Computed values

Crystal; Case; Functional; Remark; Binding energy E_b of the carbon 1s level with respect to the vacuum level of the surface without adsorbates (calibrated to one measured line) [eV]
OH-terminated α-cristobalite SiO2(101) bearing 4.9 single Si–OH groups per square nanometer; "C atom (in C4H10Al; bonded to 2 H, C and Al; C-C 1.54 Å, C-Al 1.96 Å) of the adsorbed product of the step O-H* + AlEt3 → O-AlEt2* + C2H6, coverage 0.61 per nm²"; HSE06 ΔSCF on r2SCAN+rVV10 geometries; "its lab check passed, but had no case like this; the product may have lower forms"; 288.65